Simulation summary

| crystal | symmetry | system | method | density of states within about 0.4 eV of the Fermi level [states/eV per atom] |
|---|---|---|---|---|
| Y2PtSi | Amm2 | - | vdW-DF-cx | 0.659 |
| AlSrSi2 | P-3m1 | substitutional Sn impurity at the Al site (Sn_Al), 25% Sn doping | HSE06 | 0.222 |
| CuY4SeS2 | P2/m | substitutional P impurity at the Se site (P_Se), 1 out of 4 | r2SCAN | 0.503 |
| Ga2Zn5La | Immm | substitutional Ge impurity at the Ga site (Ge_Ga), 1 out of 8 | r2SCAN | 0.248 |